1. amorphous HfSiO4 with one added Ti atom, charge state +4, E_F at midgap, averaged over the lowest-energy site of each cell: r²SCAN+rVV10 on r²SCAN geometries (remark: not checked against measurements; a learned potential made the glass) solution energy (against bulk Ti) -1.51 eV, solution energy (against a free Ti atom) -6.39 eV
2. dititanium nitride (space group P4_2/mnm), one He atom captured by the Ti monovacancy, He with 3 N in its coordination shell, energy to create the vacancy included, uptake from He gas, Ti removed to a pure Ti reservoir: RPBE on rescaled r²SCAN geometries (remark: not checked against measurements) solution energy (without zero-point energy) 4.79 eV, solution energy (with zero-point energy from r2SCAN) 4.87 eV
3. pentatitanium trisilicide (space group P6_3/mcm), beryllium substitutional on silicon (BeSi), chemical-potential range limited by precipitation of the pure elements or by vacancies forming spontaneously, without other compounds as competing phases: RPBE on r²SCAN geometries (remark: not checked against measurements) solution energy (Ti-rich, Be from bulk Be) -0.16 eV, solution energy (Si-rich, Be from bulk Be) 1.84 eV
4. Ta4N3 (space group I4/mmm), yttrium substitutional on tantalum (YTa), rocksalt superstructure with ordered vacancies, minimum over the inequivalent sites: r2SCAN (remark: not checked against measurements; the ideal crystal is unstable in this method) solution energy (against bulk Y and bulk Ta) -0.80 eV
5. amorphous AlN with one added Sb atom, charge state +2, E_F at midgap, averaged over the lowest-energy site of each cell: r²SCAN+rVV10 on r²SCAN geometries (remark: not checked against measurements; a learned potential made the glass; the glass settled further in some cells) solution energy (against bulk Sb) 3.35 eV, solution energy (against a free Sb atom) 0.56 eV
6. tantalum(III) nitride (space group P-6m2), chlorine interstitial defect (Cl_i), lowest-energy site, Cl kicks out N and occupies its site, Cl coordinated by 6 Ta and 4 N, host N displaced off-lattice, Cl referenced to gas-phase Cl2: RPBE on rescaled r²SCAN geometries (remark: not checked against measurements; the small cell strains the interstitial, raising its energy) solution energy (without zero-point energy) 9.12 eV, solution energy (with zero-point energy from r2SCAN) 9.18 eV
7. trinickel silicide (space group Pm-3m), niobium substitutional on nickel (NbNi), chemical-potential range limited by precipitation of the pure elements or by vacancies forming spontaneously, without other compounds as competing phases: optB86b-vdW on r²SCAN geometries (remark: not checked against measurements) solution energy (Ni-rich, Nb from bulk Nb) 1.12 eV, solution energy (Si-rich, Nb from bulk Nb) 0.52 eV
8. interstitial Ni in amorphous SiBCN containing 8% H, charge state +1, E_F at midgap, averaged over the lowest-energy site of each cell: HSE06 on r²SCAN geometries (remark: not checked against measurements; the glass is a bond-switching model; the guest binds to a flaw of the glass in some cells; charge or spin leaves the guest in some cells; the glass settled further in some cells) solution energy (against a free Ni atom) -3.26 eV
9. WN (space group Pm-3m), In on W's site: optB86b-vdW on r²SCAN geometries (remark: not checked against measurements) solution energy (against bulk In and bulk W) 3.96 eV
10. columbium carbide (space group Fm-3m), nickel interstitial defect (Ni_i): optB86b-vdW on r²SCAN geometries (remark: not checked against measurements) solution energy (against bulk Ni) 3.86 eV
11. Ta4N5 (space group I4/m), Os on Ta's site, rich limits set by the pure elements or spontaneous vacancies, ignoring other compounds: PBEsol on r²SCAN geometries (remark: not checked against measurements) solution energy (Ta-rich, Os from bulk Os) 4.75 eV, solution energy (N-rich, Os from bulk Os) 1.91 eV
12. porous OSG (SiCOH) with CH3/Si = 2/3 (Si27C18O45H54 cell), one NO molecule, most stable site in a single supercell, center 2.78 Å from the nearest unperturbed host atom, shortest guest–host distance d(O–H) = 2.70 Å: rev-vdW-DF2 on r²SCAN+rVV10 geometries (remark: not checked against measurements; the glass is a bond-switching model; the search can miss sites where the gas takes an electron or reacts) solution energy (from the free gas, negative if bound) -0.24 eV
13. an extra Ca atom in borosilicate glass with four B to 15 Si, charge 0, mean over cells' lowest sites: DD-PBE0 on r²SCAN geometries (remark: not checked against measurements; the glass is a bond-switching model) solution energy (against a free Ca atom) -2.23 eV
14. Ru2Al3 (space group I4/mmm), Si on Al's site, the lowest of the inequivalent sites, rich limits set by the pure elements or spontaneous vacancies, ignoring other compounds: RPBE on r²SCAN geometries (remark: not checked against measurements) solution energy (Ru-rich, Si from bulk Si) -1.33 eV, solution energy (Al-rich, Si from bulk Si) -0.21 eV
15. vanadium aluminium carbide (space group P6_3/mmc), nickel substitutional on aluminum (Ni_Al): PBEsol on r²SCAN geometries (remark: not checked against measurements) solution energy (against bulk Ni and bulk Al) 0.76 eV
16. zirconium boride (space group P6/mmm), oxygen interstitial defect (O_i), preferred site, O chemical potential from O2(g): r²SCAN+rVV10 on rescaled r²SCAN geometries (remark: not checked against measurements) solution energy (without zero-point energy) 1.21 eV, solution energy (with zero-point energy from r2SCAN) 1.29 eV
17. interstitial Sc in organosilicate glass (SiCOH) with a methyl-to-Si ratio of 1, charge state 0, averaged over the lowest-energy site in each cell: HSE06 on r²SCAN geometries (remark: not checked against measurements; the glass is a bond-switching model) solution energy (against a free Sc atom) -2.02 eV
18. an extra Ag atom in porous organosilicate glass (SiCOH) with two methyl groups to three Si, charge -1, Fermi level at mid-gap, mean over cells' lowest sites: DD-PBE0 on r²SCAN geometries (remark: not checked against measurements; the glass is a bond-switching model) solution energy (against a free Ag atom) 2.89 eV
19. Ti3SiC2 (space group P63/mmc), interstitial Au: optB86b-vdW on r²SCAN geometries (remark: not checked against measurements) solution energy (against bulk Au) 1.54 eV
20. platinum dialuminide (space group Fm-3m), germanium substitutional on platinum (GePt): optB86b-vdW on r²SCAN geometries (remark: not checked against measurements) solution energy (against bulk Ge and bulk Pt) 1.93 eV
21. iridium monosilicide (space group Pnma), tin substitutional on silicon (SnSi), chemical-potential range limited by precipitation of the pure elements or by vacancies forming spontaneously, without other compounds as competing phases: r2SCAN (remark: not checked against measurements) solution energy (Ir-rich, Sn from bulk Sn) -0.09 eV, solution energy (Si-rich, Sn from bulk Sn) 1.37 eV
22. amorphous Sc2O3 with one added Ru atom, charge state 0, averaged over the lowest-energy site in each cell: PBEsol on r²SCAN geometries (remark: not checked against measurements; a learned potential made the glass) solution energy (against bulk Ru) 3.23 eV, solution energy (against a free Ru atom) -4.54 eV
23. hafnium(IV) carbide (space group Fm-3m), nickel interstitial defect (Ni_i): r2SCAN (remark: not checked against measurements) solution energy (against bulk Ni) 4.96 eV
24. amorphous Al3O3N with one added La atom, charge state +3, E_F at midgap, averaged over the lowest-energy site of each cell: r2SCAN (remark: not checked against measurements; a learned potential made the glass) solution energy (against bulk La) -1.94 eV, solution energy (against a free La atom) -5.87 eV